Within DFT-LDA, PtCuAl4 [P4/mmm] (remark: doubtful: it includes the strain energy of another functional's geometry) is found to have an E_form of -0.55 eV atom⁻¹.